(101) surface of α-cristobalite SiO2 with 4.9 single Si-OH groups per nm², reaction O-H* + RuCp2 → O-Ru(C5H5)* + CpH (RuCp2 = bis(cyclopentadienyl)ruthenium), 1.63 nm² of surface per supercell
functional: optB88-vdW//r2SCAN+rVV10
remark: not checked against measurements
reaction energy to the adsorbed products, relative to the separated reactants: 0.10 eV
E(separated products) − E(separated reactants): 1.90 eV
desorption energy E_des of the gas-phase product: 1.80 eV

chlorinated (-111) surface of monoclinic HfO2 with terminal and bridging Cl coverages of 2.3 and 6.9 nm⁻², respectively, reaction Cl* + Hf(NEtMe)4 → NEtMe* + HfCl(NEtMe)3 (Hf(NEtMe)4 = tetrakis(ethylmethylamido)hafnium), at a gas pressure of 10 Pa, in a 1.31 nm² simulation cell
functional: transition-state theory on HSE06-D3(BJ)//r2SCAN+rVV10
remark: not checked against measurements; includes the strain of a crowded layer
EA (Arrhenius) for volatile product desorption at 250 °C: 0.88 eV
250 °C desorption rate constant of the gaseous product, as log10(k/s⁻¹): 8.9

TiN (100), bare, reaction SiC3H9* + Cl* → SiC2H6Cl* + CH3* at a full inhibitor layer of chlorotrimethylsilane (bound by SiMe3Cl → SiC3H9* + Cl*; 2.2 per nm²), 1.78 nm² of surface per supercell
functional: r2SCAN+rVV10
qB(reacting Ti, TS) from Bader charge analysis: 1.83 e
qB(reacting Si, TS) from Bader charge analysis: 1.59 e
qB(reacting C, TS) from Bader charge analysis: -0.49 e

W(110), with half a layer of O in threefold hollows (2×1), reaction Mo(CO)6 → Mo(CO)5* + CO*, 1.13 nm² cell
functional: r2SCAN+rVV10
qB(reacting W, TS) from Bader charge analysis: 0.71 e
qB(reacting Mo, TS) from Bader charge analysis: 1.37 e
qB(reacting C, TS) from Bader charge analysis: -0.21 e

bare Ru(0001) slab, reaction C12H28NSi* → CH2* + C11H26NSi* at a full inhibitor layer of (dimethylamino)dimethyl(octyl)silane (bound by SiMe2(nOct)(NMe2) → SiC12H28N* + ½ H2; 1.9 per nm²), 1.57 nm² of surface per supercell
functional: r2SCAN+rVV10
remark: this method missed its lab check on layers' densities and losses; some of the layer's molecules broke further as it was packed; the products may lie far above their lowest places; the reference surface relaxed to a lower form
ΔEr (products adsorbed on the surface): 0.10 eV